r²SCAN predicts that Li2MgHfNb2W3O18 (P3) has a density of 6.44 g/cm³, an energy above competing phases of 42 meV/atom and a cohesive energy of 6.37 eV/atom.
r²SCAN gives AuAlS2 (I-42d) a density of 5.74 g/cm³, an energy above competing phases of 146 meV/atom and a cohesive energy of 3.94 eV/atom.
rev-vdW-DF2 gives AsS<sub>2</sub> (P-3m1) a density of 3.80 g/cm³, an energy above competing phases of 124 meV/atom and a states at Fermi level of 0.47 per eV per atom.
PBEsol predicts that MgCu<sub>7</sub>Ge<sub>8</sub>O<sub>24</sub> (P2/m) has a density of 4.83 g/cm³ and an energy above competing phases of 83 meV/atom.
r²SCAN gives Al<sub>3</sub>IrRe<sub>2</sub>Ge<sub>2</sub> (P4mm) a density of 11.58 g/cm³, an energy above competing phases of 118 meV/atom, a cohesive energy of 5.43 eV/atom and a states at Fermi level of 0.18 per eV per atom.
r2SCAN+rVV10 gives NaCl-type LuTe a density of 9.35 g/cm³, an energy above competing phases of 62 meV/atom, a cohesive energy of 4.81 eV/atom and a states at Fermi level of 0.53 per eV per atom.
r²SCAN predicts that V<sub>3</sub>TiO (P4/nmm) has a density of 6.05 g/cm³, an energy above competing phases of -12 meV/atom, a cohesive energy of 5.44 eV/atom and a states at Fermi level of 0.92 per eV per atom.
r²SCAN gives Mg2Ir3Sb (P-3m1) a density of 13.42 g/cm³, an energy above competing phases of 52 meV/atom and a states at Fermi level of 0.32 per eV per atom.
PBEsol predicts that TaHfSi<sub>2</sub>AsSe (P4mm) has a density of 9.44 g/cm³, an energy above competing phases of 49 meV/atom and a states at Fermi level of 0.26 per eV per atom.
Measurements on In2Se3 (phase not stated) find a cohesive energy of 3.05 eV per atom (heats of formation). Measurements on In2Se3 (α) find a density of 5.77 g/cm³ (X-ray density). r2SCAN+rVV10 gives gamma-In<sub>2</sub>Se<sub>3</sub> (P6<sub>1</sub>) a density of 5.35 g/cm³, an energy above competing phases of -21 meV/atom and a cohesive energy of 3.34 eV/atom.
r²SCAN gives Dy3NiGe2 (Pnma) a density of 8.67 g/cm³, an energy above competing phases of -16 meV/atom and a states at Fermi level of 0.41 per eV per atom.
r2SCAN+rVV10 gives MoLiAsO<sub>4</sub>F<sub>2</sub> (P2<sub>1</sub>2<sub>1</sub>2) a density of 4.27 g/cm³, an energy above competing phases of 106 meV/atom and a cohesive energy of 4.77 eV/atom.
r²SCAN gives BeB<sub>2</sub>O<sub>4</sub> (I-4) a density of 3.25 g/cm³, an energy above competing phases of 62 meV/atom and a cohesive energy of 6.58 eV/atom.
r²SCAN predicts that Be<sub>4</sub>Sc<sub>2</sub>C<sub>5</sub> (P-3m1) (ISPIN = 1) has a density of 2.95 g/cm³ and a cohesive energy of 5.87 eV/atom.
r²SCAN predicts that GaAgSi<sub>2</sub>As<sub>4</sub> (I-4) has a density of 4.96 g/cm³, an energy above competing phases of 52 meV/atom and a cohesive energy of 3.45 eV/atom.
r²SCAN predicts that HfScN<sub>2</sub> (P4/mmm) (ISPIN = 1) has a density of 9.11 g/cm³, a cohesive energy of 7.07 eV/atom and a states at Fermi level of 0.198 per eV per atom.
r²SCAN gives Al<sub>4</sub>Zr<sub>2</sub>Ho<sub>3</sub> (P6<sub>3</sub>/mcm) a density of 6.43 g/cm³, an energy above competing phases of 117 meV/atom and a states at Fermi level of 0.53 per eV per atom.
r²SCAN gives MoMgO<sub>4</sub> (F-43m) a density of 1.97 g/cm³, an energy above competing phases of 69 meV/atom and a cohesive energy of 5.54 eV/atom.
r²SCAN gives CuGe (Cmcm) a density of 7.36 g/cm³, a cohesive energy of 3.69 eV/atom and a states at Fermi level of 0.297 per eV per atom.
r2SCAN+U predicts that Cu<sub>2</sub>Sr<sub>6</sub>O<sub>9</sub> (P4/mnc) has a density of 5.19 g/cm³ and an energy above competing phases of 56 meV/atom.
r2SCAN+rVV10 gives NbHfONS<sub>2</sub> (P2<sub>1</sub>) a density of 6.89 g/cm³, an energy above competing phases of 44 meV/atom and a cohesive energy of 6.51 eV/atom.
r²SCAN predicts that NbCuCs<sub>2</sub>Te<sub>4</sub> (Fddd) has a density of 4.76 g/cm³, an energy above competing phases of 2 meV/atom and a cohesive energy of 3.44 eV/atom.
r²SCAN predicts that Pd<sub>8</sub>Mn (I4/mmm) has a density of 11.20 g/cm³, an energy above competing phases of -8 meV/atom, a cohesive energy of 4.18 eV/atom and a states at Fermi level of 0.87 per eV per atom.
r²SCAN gives Be<sub>7</sub>SiN<sub>6</sub> (P-3m1) a density of 2.85 g/cm³ and a cohesive energy of 5.49 eV/atom.
r²SCAN predicts that CaP2N4 (P21) has a density of 3.27 g/cm³, an energy above competing phases of -164 meV/atom and a cohesive energy of 5.04 eV/atom.
Experiment gives Co2As (phase not stated) a density of 8.28 g/cm³. r²SCAN gives Co<sub>2</sub>As (Amm2) a density of 8.81 g/cm³, an energy above competing phases of 136 meV/atom, a cohesive energy of 4.11 eV/atom and a states at Fermi level of 0.60 per eV per atom.
PBEsol gives AuCoO<sub>2</sub> (R-3m) a density of 11.09 g/cm³, an energy above competing phases of -8 meV/atom and a states at Fermi level of 0.10 per eV per atom.
r2SCAN+rVV10 gives K5InSe4 (Pmn21) a density of 2.86 g/cm³, an energy above competing phases of 18 meV/atom and a cohesive energy of 3.07 eV/atom.
r²SCAN predicts that Hf6CI12 (R-3) has a density of 6.64 g/cm³, an energy above competing phases of 38 meV/atom and a cohesive energy of 4.19 eV/atom.
r2SCAN+D4 gives GeSiTe<sub>3</sub> (R-3) a density of 5.51 g/cm³, an energy above competing phases of 13 meV/atom and a states at Fermi level of 0.38 per eV per atom.
r²SCAN predicts that YCa<sub>2</sub>C<sub>6</sub> (C2/m) has a density of 2.92 g/cm³, an energy above competing phases of 77 meV/atom, a cohesive energy of 6.21 eV/atom and a states at Fermi level of 0.10 per eV per atom.
r²SCAN gives Al<sub>4</sub>Cu (Cmmm) a density of 3.54 g/cm³, an energy above competing phases of 108 meV/atom, a cohesive energy of 3.67 eV/atom and a states at Fermi level of 0.37 per eV per atom.